Task: estimate the HSE06-D3(BJ)//r²SCAN+rVV10 result for bis(ethylbenzene)molybdenum adsorbed on fluorine-functionalized amorphous SiO2 at a coverage of 4.1 F/nm² (1.45 nm² cell) (remark: not checked against measurements; a structure isn't fully relaxed; one patch of a glass that a learned potential made; the slab has a lower form).
Answer: molecular adsorption energy (negative if bound) -0.86 eV

Task: estimate the optB88-vdW//r²SCAN+rVV10 result for the reaction O-H* + HfCp(OMe)3 → O-Hf(OMe)3* + CpH (HfCp(OMe)3 = (cyclopentadienyl)trimethoxohafnium) at a full inhibitor layer of acetic acid (bound by AcOH + OH* → C2H3O2* + H2O; 6.7 per nm²), less one molecule per cell, on a-HfO2 with a surface OH coverage of 6.7 per nm² (1.19 nm² cell) (remark: not checked against measurements; a surface atom is drawn up, over an unknown barrier; one patch of a glass that a learned potential made).
Answer: energy of the adsorbed products relative to the separated reactants -0.83 eV and reaction energy from the separated reactants to the separated products -0.58 eV

Q: What does transition-state theory on r²SCAN+rVV10 give for WF6 adsorbed on clean tungsten (110) surface (1.13 nm² cell) (remark: a lower, reacted state exists)?
A: The Arrhenius activation energy for molecular desorption (250 °C) is 2.09 eV, the log10 of the frequency factor for molecular desorption in s⁻¹ at 250 °C is 17.0, the log10 of the rate coefficient for molecular desorption in s⁻¹ at 150 °C is -7.9, the log10 of the rate coefficient for molecular desorption in s⁻¹ at 250 °C is -3.2, the log10 of the rate coefficient for molecular desorption in s⁻¹ at 350 °C is 0.1 and the log10 of the rate coefficient for molecular desorption in s⁻¹ at 450 °C is 2.4.

Q: What does transition-state theory on r²SCAN+rVV10 give for bis(cyclopentadienyl)dimethylhafnium adsorbed on a full inhibitor layer of butanethiol (bound by BuSH → C4H9S* + ½ H2; 6.1 per nm²) on clean copper (111) surface (1.48 nm² cell, gas at 10 Pa) (remark: not checked against measurements; with estimated vibrations)?
A: The base-10 logarithm of the equilibrium fractional coverage of the intact adsorbate at 250 °C, without reactions is -10.6.

Task: estimate the transition-state theory on rev-vdW-DF2//r²SCAN+rVV10 result for the reaction [C5H7O2]* + MoF6 → F* + [C5H7O2]MoF5* at a full inhibitor layer of acetylacetone (enol) (bound by Hacac → C5H7O2* + ½ H2; 3.4 per nm²) on clean TiN(100) (1.78 nm² cell, gas at 10 Pa) (remark: not checked against measurements; each molecule is taken to wait as the bound ion; from a constrained structure, not a true saddle; its electronic state is in doubt; the adsorbed precursor is ionized, so this holds only at about one per cell; the final products' energy is unknown; with estimated vibrations).
Answer: log₁₀ of the net reaction rate per surface site (s⁻¹) at 250 °C, side reactions ignored -19.8, log₁₀ of the net reaction rate per surface site (s⁻¹) at 400 °C, side reactions ignored -13.1 and log₁₀ of the net reaction rate per surface site (s⁻¹) at 550 °C, side reactions ignored -10.2

Task: estimate the RPBE//r²SCAN+rVV10 result for the reaction C2F3O2* + H2O → CF3COOH + OH* at a full inhibitor layer of CF3COOH (bound by CF3COOH → C2O2F3* + ½ H2; 6.3 per nm²) on clean ruthenium (0001) surface (1.57 nm² cell) (remark: r2SCAN+rVV10 missed its lab check on layers' densities and losses).
Answer: transition-state energy relative to the adsorbed state 1.14 eV, saddle-point energy relative to the isolated reactants 1.13 eV, energy of the adsorbed products relative to the separated reactants 0.97 eV, reaction energy from the separated reactants to the separated products -2.31 eV and gaseous product desorption energy -3.28 eV